Computed values

ClNbO₈Pb₂Se₂ (No. 4), Tl incorporated on the Pb sublattice, 2a site at x = 0.18, y = 0, z = 0.2, growth conditions giving the lowest defect formation energy by r2SCAN with HSE06 band edges (remark: further charges may be stable) → formation energy with Fermi level at valence band top (charge +1) 0.21 eV, formation energy with Fermi level at valence band top (charge 0) 1.34 eV, formation energy with Fermi level at valence band top (charge -1) 2.32 eV
ScSe₂ (201̄) (No. 12), top layer Se, then ScSe, from the bulk band edges by r2SCAN → electron affinity 5.02 eV
cubic Sn₃Y (110), top layer half a plane of YSn, then 2 Sn by r2SCAN → outer atoms move out from slab middle (Y) -0.47 Å, outer atoms move out from slab middle (Sn) -0.10 Å
AlVO4 (P-1), Al vacancy, site 2i at 0.46 0.38 0.71, in the growth that favours it most by r2SCAN with HSE06 band edges (remark: further charges may be stable) → formation energy with Fermi level at valence band top (charge -3) 11.34 eV
CoPd₅ (001) (No. 65), top layer 3 Pd, then CoPd₂ by r2SCAN → work function 4.95 eV
2H delafossite CuInO₂, In self-interstitial by r2SCAN with HSE06 band edges (remark: further charges may be stable) → transition level above valence band (+2/+1) 0.46 eV, transition level below conduction band (+2/+1) 1.22 eV
GdH₂NO₅ (100) (No. 4), top layer 2 O, then H, from the bulk band edges by r2SCAN+rVV10 → electron affinity 3.53 eV
Cu2CdGeSe3S (Cm), Mg on Cu's site, in the growth that favours it most by r2SCAN with HSE06 band edges → formation energy with Fermi level at valence band top (charge +1) 0.06 eV, formation energy with Fermi level at valence band top (charge 0) 1.06 eV
In2AlAs3 (I-4m2), (100) surface, ending in In2AlAs3 over In2AlAs3, from the bulk band edges by r2SCAN+rVV10 → electron affinity 4.39 eV
O₈SnTe₃ (No. 206), Fe incorporated on the Sn sublattice, in the growth environment that most promotes this defect by r2SCAN with HSE06 band edges (remark: further charges may be stable) → formation energy with Fermi level in mid gap 0.31 eV
CdCsErTe₃ (No. 63), Cd monovacancy by r2SCAN+rVV10 with HSE06 band edges → unpaired electrons (charge 0) 0.00, unpaired electrons (charge -1) 1, unpaired electrons (charge -2) 0.00
monoclinic HfO₂, Ta incorporated on the Hf sublattice paired with Sc incorporated on the Hf sublattice by HSE06 (remark: the host may rearrange around Sc_Hf(+1)) → binding energy (positive if they attract) (Fermi level at the host's own trapped hole's level) -0.07 eV
Co₂IPr₂ (0001) (No. 194), top layer half a plane of I, then Pr by r2SCAN+rVV10 → outer atoms move out from slab middle (I) -0.14 Å
type-II clathrate Ge, H interstitial, in the growth environment that most promotes this defect by r2SCAN with HSE06 band edges (remark: further charges may be stable) → formation energy with Fermi level in mid gap 1.66 eV
Mg₅TiZn₆ (001) (No. 65), top layer 3 Zn, then Mg₂Ti by r2SCAN → work function 3.86 eV
Pd₅Sr (101̄0) (No. 191), top layer SrPd, then Pd and, on the other side, top layer Pd, then 2 Pd by r2SCAN → mean surface energy 1.36 J/m², mean tensile surface stress averaged over directions 0.8 N/m